{"formula": "manganese mononitride (MnN)", "sg": "Fm3̄m, No. 225", "case": "Se substituting for N, 1 in 16", "xc": "DFT (PBEsol)", "remark": "not the ground state", "lattice parameter a [Å]": 4.119, "average distance from the dopant site to its 6 nearest neighbors [Å]": 2.286, "volume change per atom [%]": 6.031}
{"formula": "S₄Ta", "sg": "C2/c, No. 15", "case": "Sb substituting for S (site 4 of 4), 3.12% Sb", "xc": "r²SCAN+D3(BJ)", "lattice parameter a [Å]": 13.25, "unit-cell parameter b [Å]": 10.56, "lattice parameter c [Å]": 7.001, "mean nearest-neighbor distance d_NN of the dopant site [Å]": 2.466, "volume change per atom [%]": 1.361}